{"compound": "bare Pnma-NiSi(010) (shortest cell edge along b)", "system": "C atom (bonded to 3 C) of intact adsorbed Pt(MeCp)Me3, adsorption density 0.89 nm⁻²", "method": "RPBE ΔSCF on r2SCAN+rVV10 geometries", "remark": "not checked against measurements; the thin slab distorts; the surface is metastable, as it has a lower form; partly dissociated, with a bond stretched by over 18%; at best metastable, as a reacted form is lower", "core-level C 1s binding-energy shift (relative to C bonded to 3 C and Pt in gaseous Pt(MeCp)Me3, after adding the adsorbate-free surface's work function) [eV]": -1.52}